We ran HSE on a Li(Mg) center in Mg1 O2 Zn1 [Pmc21] (atomically ordered alloy, each species in equilibrium with its pure elemental phase) (remark: a lower state may be missing; not checked against measurements) and found that its midgap formation energy is 2.98 eV, its q minimizing the formation energy E_f(q) at E_F = E_g/2 above the VBM is -1 e, its formation energy at the VBM for charge state +1 is 3.62 eV, its formation energy at the VBM for charge state 0 is 4.12 eV and its formation energy at the VBM for charge state -1 is 4.91 eV.
When a Ni(i) center in corundum-type gallium sesquioxide (+2 charge state with 2 unpaired e⁻) is calculated with GGA-PBEsol, the minimum principal value of the onsite force-constant tensor Φ_ii of the nickel atom is 16.3 eV/Å², the on-site IFC of Ni (intermediate axis) is 16.3 eV/Å² and the largest eigenvalue of the on-site force-constant matrix of Ni is 21.8 eV/Å².
When nickel interstitial in amorphous Y2Si2O7 (ε_F = E_g/2, referenced to the VBM) is calculated with r²SCAN (remark: not checked against measurements; a learned potential made the glass), the ground-state charge state is 1 e.
When a Ga atom (bonded to 1 H at 1.69 Å and 3 O at 1.79 to 1.85 Å; bonded to the added H; 1.0 Å into the amorphous In3GaZn2O8 from the interface) at an O vacancy with added 2 H (charge +2; 0.4 Å into the amorphous In3GaZn2O8 from the interface) in a stack of all-amorphous HfO2-on-In3GaZn2O8 stack is calculated with r2SCAN ΔSCF on HSE06 geometries (remark: atoms' shifts narrowly missed their lab check; one small model of the interface), the ΔBE (Ga 2p, same atom, with defect minus without) is 0.94 eV.
We ran HSE06-D3(BJ)//r2SCAN+rVV10 on the etch step *AlF2 + HF(g) → *AlF2-F + H (on 1 O) (HF splitting its H-F bond) on non-crystalline Al2O3 bearing 7.2 fluorine atoms per nm² (Al site, starting bond distances to F/F/O/O = 1.65/1.72/1.79/1.82 Å, 1.11 nm² cell) (remark: not checked against measurements; one patch of a glass that a learned potential made; one site of one small amorphous model; other bonds change too; the surface is metastable, as it has a lower form) and found that its reaction energy of the same dissociation, from separated reactants to the lowest product found (bonding may differ from the equation) is -1.94 eV.
When the La(Hf)-Y(Zr) associate in HfZrO4 (hafnium zirconate) [Pc] (polar orthorhombic phase, Hf and Zr in alternate (001) planes, charge -1, spin 1/2, about C1 symmetry, nucleus: Hf with 7 O at 2.02 to 2.22 Å, 2.2 Å from the atom with the most spin) is calculated with HSE (remark: this charge is never the stable one; the defect's images may have set the spin's place; the isotropic part lacks core polarization), the isotropic component of the ¹⁷⁷Hf hyperfine tensor is -23.3 MHz and the ¹⁷⁷Hf anisotropic hyperfine parameter b (A∥ = a + 2b) is -0.77 MHz.
When a Zr(Mo) center in MoC (molybdenum monocarbide) [P-6m2] is calculated with r²SCAN, the Zr Bader charge is 1.82 e, the local magnetic moment on Zr is 0 Bohr magnetons, the trace of the relaxation volume tensor is 5.4 Å^3, the shortest Zr-C interatomic distance is 2.28 Å and the shortest Zr-Mo interatomic distance is 2.83 Å.
We ran RPBE//rev-vdW-DF2 on the reaction SiBr2CH3* → CH3* + SiBr2* on Si-terminated ZrSi2(021) (axes c < a < b) (remark: not checked against measurements) and found that its surface reaction energy ΔE, each adsorbate in its own cell is -0.28 eV.
When S on O's site next to Ti on Hf's site in monoclinic HfO2 [P21/c] (charge +4, at a 3-fold site of O, C1 symmetry) is calculated with r²SCAN, the average S–O bond length over 2 bonds to the defect S is 1.580 Å and the total spin magnetic moment is 0 Bohr magnetons.
We ran r2SCAN on HSE06 geometries on Be on Si's site in 3C-SiC [F-43m] (3C polytype, charge -1, spin 1/2, about C3v symmetry, nucleus: Be with 3 C at 1.82 to 1.83 Å, part of the defect, 2.3 Å from the atom with the most spin) and found that its ⁹Be isotropic hyperfine interaction constant a is 3.53 MHz, its dipolar hyperfine coupling constant T of ⁹Be (A∥ = a_iso + 2T) is -1.31 MHz, its ⁹Be quadrupole coupling constant is 1.66 MHz and its Voronoi spin population of the atom is 0.046 electrons.
When a parallel bilayer of MgI2 in AbC AbC stacking (sites lettered from the bottom, anions in capitals) is calculated with HSE06 on r2SCAN+rVV10 geometries (remark: not checked against measurements), the calculated bandgap energy is 4.5 eV.
We ran HISS on an O vacancy with added N near the HfO2/GaN(0001) interface (depth 0.8 Å in a-HfO2 from interface 1 with the Ga face (0001) of GaN) (remark: one site in one model; includes a wider rearrangement of the stack; not checked against measurements) and found that its binding energy E_b referenced to an isolated N atom, positive for a bound state, with the defect charge unchanged at +1 is 4.06 eV, its binding energy E_b referenced to an isolated N atom, positive for a bound state, with the defect charge unchanged at 0 is 5.13 eV and its N binding energy relative to the gas-phase atom (positive when bound, electron chemical potential at the GaN CBM) is 7.62 eV.
When Sc in place of one Pt atom 4.0 Å below the Si-terminated PtSi(011) surface (axes b < a < c) is calculated with BEEF-vdW on rescaled rev-vdW-DF2 geometries (remark: the same calculation in rev-vdW-DF2 missed its lab check on pure metals), the Sc_Pt defect formation energy with chemical potentials from solid Sc and solid Pt is 0.35 eV.
When a free-standing (0001) film of 4 cation layers cut from hexagonal (P-3m1) La2O3 (indexed on a 3.9 × 3.9 × 6.1 Å cell, 2×2 cell, with 3 × (O replaced by NH) on each face per 53 Å² cell) is calculated with r2SCAN+rVV10 (remark: not checked against measurements), the ⟨M–NH⟩ bond length for surface NH shared by 3 metal centers is 2.44 Å, the mean net Bader charge of NH bridging 3 cations at the surface is -1.29 e, the ⟨M–O⟩ bond length of 3-coordinated surface O atoms is 2.34 Å and the mean net Bader charge of surface O coordinated to 3 metal atoms is -1.38 e.
We ran rev-vdW-DF2 on the sublimation Ti2(C8H13O3)2(OiPr)6(s) → Ti2(C8H13O3)2(OiPr)6(g) (C8H13O3 has SMILES CC([O-])=CC(=O)OC(C)(C)C) (molecular solid, space group: P-1, formula units per primitive cell: 2, packing: hypothetical, from the Zr analog) (remark: this method missed its lab check on differences between like compounds; this functional's sublimation energies depend on the pseudopotentials) and found that its ΔE_sub (static, no vibrations) is 166.2 kJ mol⁻¹, its ΔH_sub(298 K) estimated as ΔE_static − 2RT is 161.2 kJ mol⁻¹, its E_coh (relative to isolated molecules at the in-crystal geometry) is 188.3 kJ mol⁻¹ and its ΔE_relax (isolated molecule, crystal geometry → optimized geometry) is -22.1 kJ mol⁻¹.
When an O atom (of a hydroxyl; neighbours Zn at 1.96 Å (which has 4 O), Zn at 2.04 Å (4 O), Zn at 2.12 Å (4 O); H at 0.979 Å; 0.98 Å from the defect) at interstitial H (charge +1; as a hydroxyl; nearest metals Zn at 2.4 Å, Zn at 2.4 Å, Zn at 2.6 Å, Ga at 2.7 Å and Zn at 2.7 Å) in Ga-Zn-O in the amorphous phase (Ga:Zn at. ratio 1:1) (broadening of 1 eV, energy axis shifted so the ZnO peak matches experiment) is calculated with r2SCAN with a full core hole (remark: such values missed their lab check; a learned potential made the glass; includes a lasting rearrangement of the glass), the O K-edge XANES onset energy at σ = 0.25 Mb is 534.05 eV, the centroid energy of the O K-edge absorption spectrum between 528 and 548 eV is 539.39 eV, the O K-edge XANES peak energy (peak 1 of 3) is 536.5 eV, the energy of the 2nd of 3 peaks in the O K-edge XANES is 538.3 eV and the O K-edge absorption peak energy (3rd of 3 peaks) is 543.2 eV.
When the gas-phase dissociative electron attachment e⁻ + Co(tBu-dad)2 → Co(tBu-dad)⁻ + tBu-dad (tBu-dad: 1,4-di-tert-butyl-1,4-diazabutadiene) is calculated with PBE0-D3(BJ)//ωB97X-D3(BJ) (remark: not checked against measurements; a ground state's spin is unsure), the E_th (thermochemical, 0 K) is 2.55 eV.
When N2H4(ads) on CO-precovered Mo(321) with a CO areal density of 9.0 × 10^14 cm⁻² (1.11 nm² of surface per periodic cell) is calculated with optB88-vdW//rev-vdW-DF2 (remark: the same calculation in rev-vdW-DF2 missed its lab check on clean surfaces; the layer rearranges into a lower form than its reference; the layer has a lower arrangement that the search missed; the search may have missed a lower arrangement of the layer), the binding energy to the surface (negative if bound) is -2.36 eV.
We ran RPBE//rev-vdW-DF2 on HCO on the Al/Cu-terminated η2-CuAl(001) surface, with a the longest and b the shortest cell axis (remark: the same calculation in rev-vdW-DF2 missed its lab check) and found that its formation energy relative to CH4(g), H2O(g) and H2(g) is 1.59 eV.
We ran HSE06-D3(BJ)//r2SCAN+rVV10 with a ωB97M-V cluster correction on the etch step (*O)2SiF2 + HF(g) + NH3(g) → (*O)SiF3 + *OH + NH3(g) (HF breaking the Si-O back bond, with NH3 as the proton's relay; once the site has reacted with 1 HF) on α-cristobalite SiO2(101) at 4.9 NH2/nm² (computational cell spanning 1.63 nm² in the surface plane) (remark: r2SCAN+rVV10 missed its lab check on barriers; the products lie above the transition state; the saddle covers only part of the step; the surface is metastable, as it has a lower form) and found that its intrinsic activation barrier (referenced to the adsorbed reactants) is 0.46 eV and its energy of the transition state with respect to the infinitely separated reactants is -0.67 eV.
When the N(O)-O(N) associate in sinoite (disilicon dinitride oxide) (charge -1, spin 1/2, about C1 symmetry, nucleus: N with 3 Si at 1.72 to 1.75 Å, 1.75 Å from the atom with the most spin, the lower in isotropic coupling's size of 2 such) is calculated with r2SCAN on HSE06 geometries (remark: this charge is never the stable one; in a test radical the isotropic part was over 25% off the all-electron value), the isotropic hyperfine parameter A_iso of ¹⁴N is 26.2 MHz and the nitrogen-14 anisotropic hyperfine parameter (A∥ − a)/2 is 2.86 MHz.
When a MoI4 adsorbate on Si-terminated Mo3Si(110) bearing 17.7 Mo atoms nm⁻² (1.35 nm² of surface per periodic cell) is calculated with r2SCAN+rVV10//rev-vdW-DF2 (remark: the same calculation in rev-vdW-DF2 missed its lab check on clean surfaces; an adsorbed state may be short-lived; it may split as it lands), the binding energy to the surface (negative if bound) is -7.67 eV.
When H interstitial in amorphous In-Hf-Zn-O (In:Hf:Zn = 3:1:2) (S4 (145-atom structural model)) is calculated with HISS + transition-state theory with r2SCAN prefactors (remark: a learned potential made the glass; the activation energy is too high, to judge by measurements on In-Ga-Zn oxides), the activation energy of diffusion for the defect in the +1 charge state, 100–400 °C is 1.23 eV and the log D_0 (base 10, D_0 in cm²/s) from the Arrhenius relation D = D_0 exp(-E_a/kT), q = +1, 100 to 400 °C is -1.5.
When the aqueous reaction Si(NH2)F2-N(SiH3)2 + HF + HCl (Si–N cleavage, silicon nitride cluster model) (3 additional explicit water molecules, 1 M preassociated etchant, associative pathway) is calculated with LC-ωPBE-D3(BJ)/SMD//B3LYP-D4 (remark: this method missed its lab check), the free energy of the pre-reaction complex with respect to the isolated reactants at 25 °C is 15.1 kJ mol⁻¹, the Gibbs free energy of the first intermediate (adduct) relative to the separated reactants at 25 °C is -34.0 kJ mol⁻¹, the ΔG_TS2 (Si-O bond forming + H transfer, T = 25 °C, relative to the free reactants) is -29.7 kJ mol⁻¹, the ΔG of the second intermediate vs. separated reactants (adduct, 25 °C) is -34.1 kJ mol⁻¹, the free energy of adduct intermediate IM3 with respect to the isolated reactants at 25 °C is -88.8 kJ mol⁻¹ and the Gibbs free energy change at 25 °C from the separated reactants to transition state 4 (H-transfer step) is -73.1 kJ mol⁻¹.
We ran r2SCAN-D4/SMD//B3LYP-D4 on aqueous-phase scission of the silicon–nitrogen bond in Si(NH2)3-N(CH3)SiH3 (a molecular model for SiCN) by H3PO4 (3 extra explicit H2O, [etchant] = 1 M, associative pathway) (remark: this method missed its lab check; the change with temperature is unreliable; probably overstates the barrier, as another protonated group would leave first; ωB97M-V's Si-N barriers are far below those from measured etch rates) and found that its log10(k_Eyring/s⁻¹) per bond at 80 °C with 1 mol/L etchant is 6.3 and its log10(k_Eyring/s⁻¹) per bond at 160 °C with 1 mol/L etchant is 7.4.
We ran DD-PBE0 on HSE06 geometries on a Pd(Zr) center in monoclinic zirconium(IV) oxide (charge +1, spin 1/2, about C1 symmetry, nucleus: Zr with 7 O at 2.03 to 2.39 Å, 2.39 Å from the atom with the most spin) (remark: not checked against measurements; a lower, rearranged state exists) and found that its e²qQ/h (⁹¹Zr) is -44.0 MHz.
We ran rev-vdW-DF2 on the reaction Ni(EtCp)2* + H* → Ni(EtCp)* + EtCpH* on Ni/Si-terminated NiSi(111) precovered with 2.6 H per nm² (1.54 nm² cell, EtCpH: 1-ethylcyclopentadiene) (remark: the barrier may be too low, as DFT didn't follow the whole path; DFT didn't follow the whole path; the saddle is mainly another motion than the bond's breaking) and found that its transition-state Ni–C bond length for the bond being broken is 2.09 Å, its d(C–H) at the transition state for the incipient bond is 1.11 Å, its TS imaginary mode frequency with a frozen slab (absolute value) is 101 cm-1, its net adsorbate charge at the transition state from Bader analysis is -0.76 e and its ZPE(TS) − ZPE(reactant state) is 0.03 eV.
We ran HSE on the P(In)-P(In) associate in InP (indium monophosphide) (ground-state structure at each charge state q) and found that its relaxation volume at charge -2, Fermi level at the top of the valence band is -11.0 Å^3, its relaxation volume of the defect with charge -2, electron chemical potential at the CBM is -39.4 Å^3, its lowest (most negative or least positive) strain derivative of the formation energy among defect orientations, (001) biaxial tension, charge state -2, Fermi level at the valence band maximum is -34 meV/%, its maximum dE_f/dε over defect orientations for biaxial tensile strain in the (001) plane, q = -2, E_F at the VBM is 190 meV/%, its dE_f/dε for uniaxial stress ∥ [110] (ε > 0 in tension, q = -2, E_F = E_VBM, min. over orientations) is -37 meV/% and its formation energy change per unit tensile strain under [110] uniaxial stress, highest value over orientations, q = -2, E_F at the valence band maximum is 119 meV/%.
When the protolysis WO2Cl2 + CH3CH(CH3)OH → WO2(CH3CH(CH3)O)Cl + HCl (gas phase) is calculated with ωB97M-V//ωB97X-D3(BJ) (remark: this method missed its lab check on activation energies), the singlet TS enthalpy relative to isolated reactants (T = 298 K) is 9.1 kJ mol⁻¹.
We ran HSE06 ΔSCF on r2SCAN geometries on the As(N)-Be(Ga) associate in GaN (gallium mononitride) (charge -1, atom: Be with 3 N at 1.78 Å and 1 As at 2.12 Å, part of the defect) (remark: such values missed their lab check, which had only other elements) and found that its Be 1s core-level binding energy shift relative to substitutional Be on the Ga site in charge state -1 is -0.54 eV.
We ran rev-vdW-DF2 on the band of the bend of OH bonded to Mo and Zn (mixed with the Mo-O stretch of OH bonded to Mo and Zn; the lower in wavenumber of 2 such; one mode per cell) at the reacting site after the step O-H* + MoO2Cl2 → O-MoO2Cl* + HCl on hydroxyl-covered wurtzite-type ZnO(0001) with 5.6 bridged OH groups per nm² (cell covering 1.1 square nanometres) (remark: such values missed their lab check in r2SCAN+rVV10; the slab has an unscreened polarization field; the product may have lower forms) and found that its vibrational frequency in the harmonic approximation is 504 cm-1.
When an O atom (bonded to 1 In and 3 Zn; 3.02 Å from the defect) at interstitial H (charge +1; as a hydroxyl; nearest metals Zn at 2.6 Å, In at 2.6 Å, Ga at 2.6 Å, In at 2.7 Å and Zn at 2.8 Å) in InGaZnO4 in the amorphous state is calculated with HSE06 on r2SCAN geometries (remark: such values missed their lab check; a learned potential made the glass; includes a lasting rearrangement of the glass), the ¹⁷O quadrupolar coupling constant C_Q is -2.62 MHz.